- CaO2 (calcium oxide) (I4/mmm): r²SCAN+U ΔSCF, scaled to measurement estimated lowest Eu²⁺ 4f→5d absorption energy 2.20 eV
- Ba2Sr(BO3)2 (C2/m): r²SCAN+U ΔSCF, scaled to measurement estimated lowest Eu²⁺ 4f→5d absorption energy 2.19 eV